| compound | symmetry | method | result |
|---|---|---|---|
| monoclinic Br1 Cl2 Eu1 | Pm | r2SCAN+rVV10 | ⟨V$_{Bader}$⟩(Eu) 17.0 Å^3; ⟨V$_{Bader}$⟩(Br) 31.9 Å^3; ⟨V$_{Bader}$⟩(Cl) 26.7 Å^3 |
| monoclinic Ce1 Ge1 O1 S2 | P2$_1$/m | DFT (r2SCAN) | ⟨V$_{Bader}$⟩(Ce) 16.2 Å^3; ⟨V$_{Bader}$⟩(Ge) 17.7 Å^3; ⟨V$_{Bader}$⟩(O) 11.1 Å^3; ⟨V$_{Bader}$⟩(S) 23.4 Å^3 |
| trigonal Cs$_3$U$_2$NpSe$_9$ (cesium uranium neptunium selenide) | P$\bar{3}$m1 | r2SCAN+rVV10 | ⟨V$_{Bader}$⟩(Cs) 37.0 Å^3; ⟨V$_{Bader}$⟩(U) 19.5 Å^3; ⟨V$_{Bader}$⟩(Np) 19.9 Å^3; ⟨V$_{Bader}$⟩(Se) 35.8 Å^3 |
| monoclinic Li$_2$Tl$_2$PuSe$_4$ (lithium thallium plutonium selenide) | C2/m | r2SCAN+rVV10 | ⟨V$_{Bader}$⟩(Li) 3.6 Å^3; ⟨V$_{Bader}$⟩(Tl) 30.9 Å^3; ⟨V$_{Bader}$⟩(Pu) 20.0 Å^3; ⟨V$_{Bader}$⟩(Se) 34.9 Å^3 |
| monoclinic PaPuBr$_6$ (protactinium plutonium bromide) | C2/m | r2SCAN+rVV10 | ⟨V$_{Bader}$⟩(Pa) 21.7 Å^3; ⟨V$_{Bader}$⟩(Pu) 23.1 Å^3; ⟨V$_{Bader}$⟩(Br) 39.9 Å^3 |
| orthorhombic LiCeZr$_2$N$_4$ (lithium cerium zirconium nitride) | Cmcm | DFT (r2SCAN) | ⟨V$_{Bader}$⟩(Li) 2.4 Å^3; ⟨V$_{Bader}$⟩(Ce) 17.1 Å^3; ⟨V$_{Bader}$⟩(Zr) 10.9 Å^3; ⟨V$_{Bader}$⟩(N) 14.1 Å^3 |
| orthorhombic CuInUSe$_3$ (copper indium uranium selenide) | Cmcm | r2SCAN+rVV10 | ⟨V$_{Bader}$⟩(Cu) 14.1 Å^3; ⟨V$_{Bader}$⟩(In) 27.8 Å^3; ⟨V$_{Bader}$⟩(U) 20.3 Å^3; ⟨V$_{Bader}$⟩(Se) 30.3 Å^3 |
| La4AuSn | P21/m | DFT (r2SCAN) | ⟨V$_{Bader}$⟩(La) 27.7 Å^3; ⟨V$_{Bader}$⟩(Au) 37.0 Å^3; ⟨V$_{Bader}$⟩(Sn) 40.7 Å^3 |
| RuNa3Cl7 | No. 8 | r2SCAN+rVV10 | ⟨V$_{Bader}$⟩(Na) 9.7 Å^3; ⟨V$_{Bader}$⟩(Ru) 12.5 Å^3; ⟨V$_{Bader}$⟩(Cl) 32.4 Å^3 |
| monoclinic Na$_3$BiNp$_2$Se$_6$ (sodium bismuth neptunium selenide) | C2/m | r2SCAN+rVV10 | ⟨V$_{Bader}$⟩(Na) 9.7 Å^3; ⟨V$_{Bader}$⟩(Bi) 23.4 Å^3; ⟨V$_{Bader}$⟩(Np) 22.1 Å^3; ⟨V$_{Bader}$⟩(Se) 37.2 Å^3 |
| MgCoMn3O8 | Cm | r2SCAN+U | ⟨V$_{Bader}$⟩(Mg) 5.4 Å^3; ⟨V$_{Bader}$⟩(Co) 9.1 Å^3; ⟨V$_{Bader}$⟩(Mn) 6.8 Å^3; ⟨V$_{Bader}$⟩(O) 13.2 Å^3 |
| Ce3Ir2B2N3 | I4/mmm | DFT (r2SCAN) | ⟨V$_{Bader}$⟩(Ce) 18.3 Å^3; ⟨V$_{Bader}$⟩(Ir) 17.0 Å^3; ⟨V$_{Bader}$⟩(B) 4.9 Å^3; ⟨V$_{Bader}$⟩(N) 14.9 Å^3 |
| cubic Fr$_2$CoCl$_6$ (francium cobalt chloride) | Fm$\bar{3}$m | r2SCAN+U+rVV10 | ⟨V$_{Bader}$⟩(Fr) 38.8 Å^3; ⟨V$_{Bader}$⟩(Co) 8.5 Å^3; ⟨V$_{Bader}$⟩(Cl) 29.8 Å^3 |
| rhombohedral Rb$_4$CaCe$_3$S$_8$ (rubidium calcium cerium sulfide) | R$\bar{3}$m | r2SCAN+rVV10 | ⟨V$_{Bader}$⟩(Rb) 28.0 Å^3; ⟨V$_{Bader}$⟩(Ca) 13.8 Å^3; ⟨V$_{Bader}$⟩(Ce) 19.8 Å^3; ⟨V$_{Bader}$⟩(S) 34.3 Å^3 |
| tetragonal F1 N1 Pu1 | P4/nmm | DFT (r2SCAN) | ⟨V$_{Bader}$⟩(Pu) 16.7 Å^3; ⟨V$_{Bader}$⟩(N) 13.0 Å^3; ⟨V$_{Bader}$⟩(F) 12.8 Å^3 |
| Sr2Ca3Ga2 | C2/m | DFT (r2SCAN) | ⟨V$_{Bader}$⟩(Sr) 27.7 Å^3; ⟨V$_{Bader}$⟩(Ca) 25.5 Å^3; ⟨V$_{Bader}$⟩(Ga) 59.0 Å^3 |
| rhombohedral Co1 K2 O12 Te3 | R$\bar{3}$m | DFT (r2SCAN) | ⟨V$_{Bader}$⟩(K) 21.7 Å^3; ⟨V$_{Bader}$⟩(Co) 6.6 Å^3; ⟨V$_{Bader}$⟩(Te) 8.5 Å^3; ⟨V$_{Bader}$⟩(O) 14.1 Å^3 |
| tetragonal Ba$_5$Zn$_2$Sn intermetallic | I4/mcm | DFT (r2SCAN) | ⟨V$_{Bader}$⟩(Ba) 36.8 Å^3; ⟨V$_{Bader}$⟩(Zn) 41.5 Å^3; ⟨V$_{Bader}$⟩(Sn) 63.8 Å^3 |
| CoPd9Zn2 | P4/mmm | DFT (r2SCAN) | ⟨V$_{Bader}$⟩(Co) 11.0 Å^3; ⟨V$_{Bader}$⟩(Pd) 15.5 Å^3; ⟨V$_{Bader}$⟩(Zn) 11.2 Å^3 |
| MnN | P63/mmc | DFT (r2SCAN) | ⟨V$_{Bader}$⟩(Mn) 9.0 Å^3; ⟨V$_{Bader}$⟩(N) 12.4 Å^3 |
| LiAgCoF6 | C2/c | r2SCAN+U | ⟨V$_{Bader}$⟩(Li) 2.8 Å^3; ⟨V$_{Bader}$⟩(Ag) 15.3 Å^3; ⟨V$_{Bader}$⟩(Co) 7.2 Å^3; ⟨V$_{Bader}$⟩(F) 13.6 Å^3 |
| monoclinic KNiCoF$_6$ (potassium nickel cobalt fluoride) | C2 | r2SCAN+U | ⟨V$_{Bader}$⟩(K) 20.4 Å^3; ⟨V$_{Bader}$⟩(Ni) 8.9 Å^3; ⟨V$_{Bader}$⟩(Co) 7.3 Å^3; ⟨V$_{Bader}$⟩(F) 15.4 Å^3 |
| Ce3Ni2Ga2 | Pbcm | DFT (r2SCAN) | ⟨V$_{Bader}$⟩(Ce) 22.6 Å^3; ⟨V$_{Bader}$⟩(Ni) 17.2 Å^3; ⟨V$_{Bader}$⟩(Ga) 21.9 Å^3 |
| monoclinic Ce$_2$NiSe$_4$ (cerium nickel selenide) | P2$_1$/m | DFT (r2SCAN) | ⟨V$_{Bader}$⟩(Ce) 20.6 Å^3; ⟨V$_{Bader}$⟩(Ni) 13.1 Å^3; ⟨V$_{Bader}$⟩(Se) 28.1 Å^3 |